Computed values

Task: estimate the HSE result for 211 MAX phase AlCTa2 (-2% biaxial strain parallel to (11-20)).
Answer: N(E) within ~0.2 eV of E_F 0.263 states/eV per atom, strain energy per atom 14.55 meV per atom and mean in-plane normal stress in the tension-positive convention -8.184 GPa

Q: What does HSE give for TeZr2 (P6_3/mmc) (in the Zr2Se lattice)?
A: The N(E) within ~0.2 eV of E_F is 0.298 states/eV per atom.

Task: estimate the GGA-PBEsol result for IrNbZr2 (Ama2) (in the Ta2NbIr lattice).
Answer: N(E) within ~0.2 eV of E_F 0.820 states/eV per atom

Q: What does N12 give for V5Ni (Cmmm)?
A: The N(E) within ~0.2 eV of E_F is 1.286 states/eV per atom.

Task: estimate the GGA-PBEsol result for Ag6AlMg (P4/mmm).
Answer: N(E) within ~0.2 eV of E_F 0.275 states/eV per atom

Q: What does HSEsol+SOC give for BaAsF (Cmcm) (+2% biaxial strain in the (001) plane, other dimensions held) (remark: doubtful)?
A: The N(E) within ~0.2 eV of E_F is 0.160 states/eV per atom.

Q: What does DFT-LDA give for B2CoFe (Imm2) (in the FeRuB2 lattice)?
A: The N(E) within ~0.2 eV of E_F is 0.707 states/eV per atom, the mean Fermi speed is 2.168 10⁵ m/s and the largest local magnetic moment (spin contribution) is 0.000 Bohr magnetons.

Q: What does r²SCAN give for RuTe5 (Cmmm) (at 1.5 GPa)?
A: The N(E) within ~0.2 eV of E_F is 0.589 states/eV per atom.